Crystal, Theory, Remark, Result
"transfer of C2H4 from adsorbed Ru(C2H4) to the Ru(10-11) surface, leaving a Ru adatom", harmonic transition-state theory on optB88-vdW//rev-vdW-DF2, the same calculation in rev-vdW-DF2 missed its lab check on barriers; DFT didn't follow the whole path, "log10 of the forward rate constant in s⁻¹ (200 °C) 7.9; log10 of the forward rate constant in s⁻¹ (300 °C) 8.6; log10 of the forward rate constant in s⁻¹ (400 °C) 9.0; log10 of the backward rate constant in s⁻¹ (300 °C, per site at unit coverages) 8.8"
cyclo[CCCHCHCHCH](ads) → CCHCHCHCHC(ads) on Mo(110), harmonic transition-state theory on optB88-vdW//rev-vdW-DF2, the same calculation in rev-vdW-DF2 missed its lab check on barriers, log10 of the forward rate constant in s⁻¹ (200 °C) 2.9; log10 of the forward rate constant in s⁻¹ (300 °C) 4.5; log10 of the forward rate constant in s⁻¹ (400 °C) 5.7; log10 of the backward rate constant in s⁻¹ (300 °C) 1.2